Crystal & Symmetry & System & Functional & Remark & Result & observed \\
\hline
BaSrZrTiO6 & Pmm2 & +1.5% uniaxial strain along [001] & PBE & - & energy relative to the unstrained cell 1.042 meV/atom; uniaxial stress, positive in tension 1.697 GPa & - \\
MnCoNi6 & Pmm2 & +2% uniaxial strain along [010] & r2SCAN & - & density of states within about 0.2 eV of the Fermi level 0.886 states/eV per atom; spin polarisation near the Fermi level -70.82 %; largest spin moment on one atom 3.558 μB & - \\
GePdPtSi & Pm & - & r2SCAN & - & formation energy -0.52 eV per atom & - \\
4H-MnO$_3$Sr & - & +1.6% uniaxial strain along [1-100] & PBEsol & not the ground state & largest spin moment on one atom 2.641 μB; energy relative to the unstrained cell 1.784 meV/atom; uniaxial stress, positive in tension 3.172 GPa & unstrained MnO3Sr (cubic perovskite, Pm-3m): ordered moment = 2.6 μB (for Mn) \\